Computed values

Within ωB97M-V//ωB97X-D3(BJ), gaseous RhCp(CO)(PF3) (name: carbonyl(cyclopentadienyl)(trifluorophosphine)rhodium) is found to have a change in the cation's energy on relaxing from the neutral's geometry of -0.45 eV.
Within ωB97M-V//ωB97X-D3(BJ), gaseous NbFCl4 (name: tetrachlorofluoroniobium) is found to have a change in the cation's energy on relaxing from the neutral's geometry of -1.09 eV and a change in the anion's energy on relaxing from the neutral's geometry of -0.77 eV.
gaseous InH2(OSiMe3) (name: dihydrido(trimethylsiloxo)indium) was studied in ωB97M-V//ωB97X-D3(BJ), where its change in the cation's energy on relaxing from the neutral's geometry equals -0.95 eV and its change in the anion's energy on relaxing from the neutral's geometry equals -0.65 eV.
gaseous ZrCl(NH2)2 (name: diamidochlorozirconium) was studied in ωB97M-V//ωB97X-D3(BJ), where its change in the cation's energy on relaxing from the neutral's geometry equals -0.15 eV and its change in the anion's energy on relaxing from the neutral's geometry equals -0.11 eV.
gaseous GeEt2Cl2 (name: dichlorodiethylgermane) was studied in ωB97M-V//ωB97X-D3(BJ), where its change in the cation's energy on relaxing from the neutral's geometry equals -0.64 eV.
gaseous InCl2(NC4H8) (name: dichloro(pyrrolidino)indium) was studied in ωB97M-V//ωB97X-D3(BJ) (remark: the ion is at best metastable), where its change in the cation's energy on relaxing from the neutral's geometry equals -0.72 eV.
gaseous BMeF (name: fluoro(methyl)boron) was studied in ωB97M-V//ωB97X-D3(BJ), where its change in the cation's energy on relaxing from the neutral's geometry equals -1.50 eV and its change in the anion's energy on relaxing from the neutral's geometry equals -0.22 eV.
gaseous Mo(CO)5(PMe3) (name: pentacarbonyl(trimethylphosphine)molybdenum) was studied in ωB97M-V//ωB97X-D3(BJ), where its change in the cation's energy on relaxing from the neutral's geometry equals -0.36 eV.